| Crystal | Symmetry | System | Functional | Remark | Activation energy of diffusion at a fixed vacancy concentration [eV] |
|---|---|---|---|---|---|
| cubic rhodium aluminide | Pm3̄m | yttrium diffusing by the vacancy mechanism, substitutional on the Al site, paired with V_Al | DFT (r2SCAN) | this method missed its lab check; an upper bound | 1.92 |
| cubic zirconium nitride | Fm3̄m | cadmium diffusing by the vacancy mechanism, substitutional on the N site, paired with V_N | PBEsol on r2SCAN geometries | the same calculation in r2SCAN missed its lab check | 3.36 |